DFT results

We ran r2SCAN with spin–orbit coupling on holes in Er2NiAs2 (space group No. 194) (remark: The undoped crystal's own electrons and holes change the coefficient by 10 μV/K or more up to 10²¹ per cm³ at 300 K, up to 10²¹ at 600 K and up to 10²¹ at 900 K, and the second set's often at heavier doping and lower temperature too. Those values, of which some even have their sign reversed, hang on the overlap, and on giving electrons and holes the same relaxation time. r2SCAN can close a real gap. In the DFT code and without spin-orbit coupling, HSE06 gives these bands no gap) and found that its Seebeck coefficient S at T = 600 K and doping concentration 1e+18 cm⁻³ is -19 μV/K, its Seebeck coefficient S at T = 600 K and doping concentration 1e+19 cm⁻³ is -18 μV/K, its Seebeck coefficient S at T = 600 K and doping concentration 1e+20 cm⁻³ is -17 μV/K and its Seebeck coefficient S at T = 600 K and doping concentration 1e+21 cm⁻³ is -3 μV/K.